Simulation summary

Lu₅In₃O in I4/mcm, #140 | DFT-r2SCAN | volume 24.0 Å³/atom
LaScS₃ in Pnma, #62 | DFT-r2SCAN | volume 21.7 Å³/atom
K2PtNpO6 in I4/mmm | DFT-r2SCAN | interband ε2 (3 eV) 1.9 | interband ε2 (5 eV) 2.4
Pt₂Zn in P2/m, #10 | DFT-r2SCAN | bulk modulus 222 GPa
AlTi₄N₂S in P-6m2, #187 | DFT-r2SCAN | colour CIELAB (L*) 78 | colour CIELAB (a*) -3 | colour CIELAB (b*) 4 | colour CIELAB (C*) 5
La₂EuB₁₀O₁₉ in C2, #5 | DFT-r2SCAN | distance to the next valence band of its spin 0.00 eV
Zr₅S₂ in C2/c, #15 | DFT-r2SCAN | permittivity at 633 nm (ε1) 0.16 | permittivity at 633 nm (ε2) 25
Au₉Sn in C2/m, #12 | DFT-r2SCAN | electrons per atom (filled shells, Au 5d) 9.8 | band centre from the Fermi level (filled shells, Au 5d) -4.40 eV | electrons per atom (filled shells, Sn 5s) 1.7 | band centre from the Fermi level (filled shells, Sn 5s) -7.31 eV | electrons per atom (filled shells, Sn 5p) 2.8 | band centre from the Fermi level (filled shells, Sn 5p) -4.40 eV
YRhZn₃ in P2₁/m, #11 | DFT-r2SCAN | permittivity at 633 nm (ε1) -4.6 | permittivity at 633 nm (ε2) 23
KSeO₃F in P-3m1, #164 | DFT-r2SCAN | electrons per atom (filled shells, F 2p) 5.5 | band centre from the valence band top (filled shells, F 2p) -3.94 eV
CrZr₃Se₈ in R-3m, #166 | r2SCAN+rVV10 | mean Bader charge (Cr) 1.25 e | mean Bader charge (Zr) 2.01 e | mean Bader charge (Se) -0.91 e
ScZr₃Pt₂ in Pmc2₁, #26 | DFT-r2SCAN | colour CIELAB (L*) 75 | colour CIELAB (a*) 1 | colour CIELAB (b*) 2 | colour CIELAB (C*) 2
Rb2AgEuF6 in P-1, 151Eu Mössbauer spectrum | DFT-r2SCAN | isomer shift against EuF3 (Eu) 0.9 mm/s
NaUVO₆ in P2₁/c, #14 | DFT-r2SCAN | shear modulus 21.4 GPa | Young's modulus 53.4 GPa | Poisson ratio 0.25 | density 5.21 g/cm³ | hydrostatic bulk modulus 15.3 GPa | universal anisotropy index 8.5
ErAlGe in Cmcm, #63 | DFT-r2SCAN | mean Bader charge (Er) 1.47 e | mean Bader charge (Al) 0.63 e | mean Bader charge (Ge) -2.10 e
Zr₂NbB₆ in P6/mmm, #191 | DFT-r2SCAN | electrons per atom (filled shells, Zr 4d) 3.0 | band centre from the Fermi level (filled shells, Zr 4d) -4.22 eV | electrons per atom (filled shells, Nb 4d) 4.0 | band centre from the Fermi level (filled shells, Nb 4d) -4.11 eV | electrons per atom (filled shells, B 2p) 2.5 | band centre from the Fermi level (filled shells, B 2p) -5.43 eV
C10H13ClO2 in P21 | r2SCAN+rVV10 | mean Bader basin volume (C) 9.3 Å³ | mean Bader basin volume (H) 6.4 Å³ | mean Bader basin volume (O) 13.9 Å³ | mean Bader basin volume (Cl) 28.6 Å³
FeNbF₆ in P-1, #2 | r2SCAN+U | electron density of states mass 7.1 m_e | effective density of conduction states at 300 K 4.8e+20 per cm³ | distance to the next conduction band of its spin 0.06 eV | distance to the conduction bottom of the other spin 0.56 eV | hole mass 7.5 m_e | hole density of states mass 4.4 m_e
TaV₂Au₂ in I4/mmm, #139 | DFT-r2SCAN | states at the Fermi level per eV per atom of its element (Ta 5d) 0.60 | states at the Fermi level per eV per atom of its element (V 3d) 0.72 | states at the Fermi level per eV per atom of its element (Au 5d) 0.086
ZrTiTaNb in F-43m, #216 | DFT-r2SCAN | unscreened plasma energy of free electrons 5.81 eV | lowest plasmon 9.87 eV | plasmonic quality −ε1/ε2 at 633 nm 0.28 | sunlight absorbed by an opaque piece 37 % | daylight through a 10 nm film 34 % | mean interband ε2 from 800 to 2500 nm 36
Hf₂N in I4₁/amd, #141 | DFT-r2SCAN | plasma frequency 3.63 eV | rms Fermi velocity 4.21 ×10⁵ m/s | resistivity times mean free path 17.2 ×10⁻¹⁶ Ω m² | lowest plasma frequency 3.41 eV | highest plasma frequency 4.02 eV | resistivity times mean free path along best axis 17.1 ×10⁻¹⁶ Ω m²
Ba₄As₂ICl in P2/m, #10 | r2SCAN+rVV10 | energy above hull 20 meV/atom | cohesive energy 4.10 eV/atom | density 4.60 g/cm³ | formation energy with spin-orbit coupling -1.872 eV/atom
Y₃Ag₃In₈ in Immm, #71 | DFT-r2SCAN | resistivity times mean free path along worst axis 33.8 ×10⁻¹⁶ Ω m²
Ti₂Sn(PO₄)₃ in R-3c, #167 | DFT-HSE06 | sizes of the largest moments within atomic spheres (Ti) 0.37 μB
BaAuO₂ in P6₃/mmc, #194 | DFT-HSE06 | sizes of the largest moments within atomic spheres (O) 0.31 μB | sizes of the largest moments within atomic spheres (Au) 0.27 μB
CoMnN₂ in I-42d, #122 | DFT-r2SCAN | spin polarisation at Fermi level -97 %
BaCuTeO₆ in P312, #149 | DFT-r2SCAN | calculated band gap 0.46 eV
Y2CoCu3Ga4 in P-4m2 | DFT-r2SCAN (remark: metallic, and in good metals electrons carry most of the heat) | bulk over shear modulus 2.07 | longitudinal sound speed 4.94 km/s | transverse sound speed 2.68 km/s | mean sound speed 2.99 km/s | Debye temperature 348 K | minimum lattice thermal conductivity 0.88 W/(m K)
AgRuF₅ in C2/c, #15 | DFT-r2SCAN | energy above hull 0.0 meV/atom | cohesive energy 3.72 eV/atom | density 4.49 g/cm³
Mn₃Be₂Si₄ in C2/c, #15 | DFT-r2SCAN | nearest neighbours (Be–Si) 2.25 Å | nearest neighbours (Mn–Be) 2.29 Å
CaGa₂MoO₆ in C2/c, #15 | r2SCAN+U shifted to the HSE06 gap | calculated onset above band gap 0.04 eV | onset of direct absorption at 10 per μm 3.74 eV | direct absorption at 589 nm 0.39 per μm | efficiency of an ideal solar cell 0.5 μm thick by direct absorption 7.4 %
La₂PdAl₁₀ in I4/mmm, #139 | DFT-r2SCAN | interband ε2 (3 eV) 20 | interband ε2 (5 eV) 7.3